First-principles data

## tetragonal Y4Ag (space group No. 139)
r2SCAN results
nearest neighbours (Y–Ag): 3.14 Å
nearest neighbours (Y–Y): 3.61 Å

## cubic TiWMoCr (space group No. 216)
r2SCAN results
nearest neighbours (Ti–Cr): 2.69 Å
nearest neighbours (Ti–Mo): 2.69 Å
nearest neighbours (W–Mo): 2.69 Å

## hexagonal CaCuSi (space group No. 194)
r2SCAN results
nearest neighbours (Cu–Si): 2.32 Å
nearest neighbours (Ca–Cu): 3.17 Å

## monoclinic BaPb2TeO6 (space group No. 14)
r2SCAN results
nearest neighbours (Te–O): 1.93 Å
nearest neighbours (Pb–O): 2.34 Å
nearest neighbours (Ba–O): 2.64 Å